Q: What does harmonic transition-state theory on r2SCAN+rVV10//rev-vdW-DF2 give for the loss of one H atom from adsorbed CCOH to the Rh(211) surface, leaving CCO* and H* (remark: the same calculation in rev-vdW-DF2 missed its lab check on barriers; the slab's lower magnetic state isn't used)?
A: The log10 k_fwd (s⁻¹) at 200 °C is 2.8, the log10 k_fwd (s⁻¹) at 300 °C is 4.7, the log10 k_fwd (s⁻¹) at 400 °C is 6.0 and the log10 of the backward rate constant in site⁻¹ s⁻¹ at 300 °C and unit coverages is 1.3.

Task: estimate the harmonic transition-state theory on optB88-vdW//rev-vdW-DF2 result for loss of one H atom from adsorbed CH3CCHC to the surface, forming CH2CCHC* and H*, on Al-terminated CuAl2(001) (θ phase) (remark: the same calculation in rev-vdW-DF2 missed its lab check on barriers; the surface itself rearranges).
Answer: log10 k_fwd (s⁻¹) at 200 °C 3.0, log10 k_fwd (s⁻¹) at 300 °C 4.6, log10 k_fwd (s⁻¹) at 400 °C 5.7 and log10 of the backward rate constant in site⁻¹ s⁻¹ at 300 °C and unit coverages 8.9

Task: estimate the harmonic transition-state theory on RPBE//rev-vdW-DF2 result for conversion of the ring species cyclo[CH(SiH2)CHCHCHCH]* to cyclo[CH(SiH)CHCHCHCH]* with release of H* onto Ni/Si-terminated NiSi(111) (remark: the surface itself rearranges; a lower path, on which other bonds change too, may exist).
Answer: log10 k_fwd (s⁻¹) at 200 °C 7.8, log10 k_fwd (s⁻¹) at 300 °C 8.7, log10 k_fwd (s⁻¹) at 400 °C 9.4 and log10 of the backward rate constant in site⁻¹ s⁻¹ at 300 °C and unit coverages 5.9

Q: What does harmonic transition-state theory on r2SCAN+rVV10//rev-vdW-DF2 give for the elementary step SiH3I* → SiH3* + I* on the Si-terminated (011) surface of MnP-type RhSi (axes b < a < c) (remark: the same calculation in rev-vdW-DF2 missed its lab check on barriers; a pose with a barely broken bond is lower; no saddle was found on the path)?
A: The log10 k_fwd (s⁻¹) at 200 °C is 9.7, the log10 k_fwd (s⁻¹) at 300 °C is 10.6 and the log10 k_fwd (s⁻¹) at 400 °C is 11.2.

Task: estimate the harmonic transition-state theory on rev-vdW-DF2 result for the reaction Ru(chd)* + O* → Ru* + cyclo[CH(O)CH2CH2CHCHCH]* on Ru(10-15) (chd: 1,3-cyclohexadiene) (remark: this method missed its lab check on barriers; the barrier may be too low, as DFT didn't follow the whole path; the barrier may be far too high, as the path may not begin at the reactant's lowest pose; only an estimate, as no saddle converged).
Answer: log10(kf/s⁻¹) at 200 °C, per site at unit coverages -6.3, log10(kf/s⁻¹) at 300 °C, per site at unit coverages -2.8, log10(kf/s⁻¹) at 400 °C, per site at unit coverages -0.4 and log10 of the backward rate constant in site⁻¹ s⁻¹ at 300 °C and unit coverages 10.2

Q: What does harmonic transition-state theory on r2SCAN+rVV10//rev-vdW-DF2 give for the reaction CH3C(CH2)N* + O* → CH3C(CH)N* + OH* on Co(0001) (remark: the same calculation in rev-vdW-DF2 missed its lab check on barriers)?
A: The log10(kf/s⁻¹) at 200 °C, per site at unit coverages is 3.0, the log10(kf/s⁻¹) at 300 °C, per site at unit coverages is 4.8, the log10(kf/s⁻¹) at 400 °C, per site at unit coverages is 6.1 and the log10 of the backward rate constant in site⁻¹ s⁻¹ at 300 °C and unit coverages is 6.6.

Task: estimate the harmonic transition-state theory on rev-vdW-DF2 result for the loss of one H atom from adsorbed C2H5 to the Ir(211) surface, leaving C2H4* and H* (remark: this method missed its lab check on barriers).
Answer: log10 k_fwd (s⁻¹) at 200 °C 10.4, log10 k_fwd (s⁻¹) at 300 °C 10.9, log10 k_fwd (s⁻¹) at 400 °C 11.3 and log10 of the backward rate constant in site⁻¹ s⁻¹ at 300 °C and unit coverages 4.3

Q: What does harmonic transition-state theory on rev-vdW-DF2 give for the reaction SiBr2CH3* → CH3* + SiBr2* on Mo(110) (remark: this method missed its lab check on barriers; the path may rise further; only an estimate, as no saddle converged; further bonds break past the saddle)?
A: The log10 k_fwd (s⁻¹) at 200 °C is 11.0, the log10 k_fwd (s⁻¹) at 300 °C is 11.2, the log10 k_fwd (s⁻¹) at 400 °C is 11.3 and the log10 of the backward rate constant in site⁻¹ s⁻¹ at 300 °C and unit coverages is -1.3.

Task: estimate the harmonic transition-state theory on optB88-vdW//rev-vdW-DF2 result for the reaction NH2* → NH* + H* on W(110) (remark: the same calculation in rev-vdW-DF2 missed its lab check on barriers).
Answer: log10 k_fwd (s⁻¹) at 200 °C 8.1, log10 k_fwd (s⁻¹) at 300 °C 9.0, log10 k_fwd (s⁻¹) at 400 °C 9.7 and log10 of the backward rate constant in site⁻¹ s⁻¹ at 300 °C and unit coverages -0.3

Task: estimate the harmonic transition-state theory on rev-vdW-DF2 result for the loss of one I atom from adsorbed CH2CH2I to the Ni(111) surface, leaving C2H4* and I* (remark: this method missed its lab check on barriers; the saddle is mainly another motion than the bond's breaking).
Answer: log10 k_fwd (s⁻¹) at 200 °C 11.5, log10 k_fwd (s⁻¹) at 300 °C 11.6, log10 k_fwd (s⁻¹) at 400 °C 11.7 and log10 of the backward rate constant in site⁻¹ s⁻¹ at 300 °C and unit coverages -8.0

Q: What does harmonic transition-state theory on rev-vdW-DF2 give for the reaction Al(CH3)2(Cp)* → Al(CH3)(Cp)* + CH3* on Al-terminated γ-TiAl(110) (remark: this method missed its lab check on barriers; the saddle has no imaginary mode on a rigid slab)?
A: The log10 k_fwd (s⁻¹) at 200 °C is 12.4, the log10 k_fwd (s⁻¹) at 300 °C is 12.5, the log10 k_fwd (s⁻¹) at 400 °C is 12.5, the log10 of the backward rate constant in site⁻¹ s⁻¹ at 300 °C and unit coverages is 10.5 and the base-10 logarithm of the reactive sticking coefficient at 300 °C is 0.0.

Task: estimate the harmonic transition-state theory on r2SCAN+rVV10//rev-vdW-DF2 result for the reaction NiI* → Ni* + I* on Ni-terminated δ-Ni2Si(100) (axes b < a < c) (remark: the same calculation in rev-vdW-DF2 missed its lab check on barriers; no saddle was found on the path).
Answer: log10 k_fwd (s⁻¹) at 200 °C 5.4, log10 k_fwd (s⁻¹) at 300 °C 6.8, log10 k_fwd (s⁻¹) at 400 °C 7.9 and log10 of the backward rate constant in site⁻¹ s⁻¹ at 300 °C and unit coverages 9.5

Q: What does harmonic transition-state theory on rev-vdW-DF2 give for SiCl3N(CH3)2* → N(CH3)2* + SiCl3* on Ru/Si-terminated RuSi(110) with the CsCl structure (remark: this method missed its lab check on barriers; only an estimate, as no saddle converged)?
A: The log10 k_fwd (s⁻¹) at 200 °C is 0.3, the log10 k_fwd (s⁻¹) at 300 °C is 2.2, the log10 k_fwd (s⁻¹) at 400 °C is 3.6, the log10 of the backward rate constant in site⁻¹ s⁻¹ at 300 °C and unit coverages is -2.1 and the base-10 logarithm of the reactive sticking coefficient at 300 °C is -9.2.

Q: What does harmonic transition-state theory on RPBE//rev-vdW-DF2 give for the decomposition of adsorbed SiH3OCH(CH2N(CH3)2)(CH3) to adsorbed dmap and SiH3 on silicon-terminated NiSi2(111) (dmap: 1-dimethylamino-2-propoxide) (remark: it probably has a faster way to split; the reactant is unbound in this method, so this means little)?
A: The log10 k_fwd (s⁻¹) at 200 °C is 3.7, the log10 k_fwd (s⁻¹) at 300 °C is 5.1 and the log10 k_fwd (s⁻¹) at 400 °C is 6.1.

Q: What does harmonic transition-state theory on r2SCAN+rVV10//rev-vdW-DF2 give for the reaction acac* → CH3C(O)CC(CH3)O* + H* on Al/Rh-terminated RhAl(110) (acac: acetylacetonate) (remark: the same calculation in rev-vdW-DF2 missed its lab check on barriers)?
A: The log10 k_fwd (s⁻¹) at 200 °C is 9.7, the log10 k_fwd (s⁻¹) at 300 °C is 10.4, the log10 k_fwd (s⁻¹) at 400 °C is 11.0 and the log10 of the backward rate constant in site⁻¹ s⁻¹ at 300 °C and unit coverages is 6.5.

Task: estimate the harmonic transition-state theory on optB88-vdW//rev-vdW-DF2 result for CH3O* → HCHO* + H* on the Mo/N-terminated β-Mo2N(001) surface (remark: the same calculation in rev-vdW-DF2 missed its lab check on barriers).
Answer: log10 k_fwd (s⁻¹) at 200 °C 4.9, log10 k_fwd (s⁻¹) at 300 °C 6.1, log10 k_fwd (s⁻¹) at 400 °C 7.0 and log10 of the backward rate constant in site⁻¹ s⁻¹ at 300 °C and unit coverages 3.2